Calculated properties

Q: What does r²SCAN give for AgZn2(AsO4)2 (P-1)?
A: The magnetic moment is 0.00 μ_B/atom.

Q: What does r²SCAN give for the (20-25) surface plane of LiNbO3-type ZnPbO3 (remark: may be polar)?
A: The surface energy σ is 1.35 J/m2.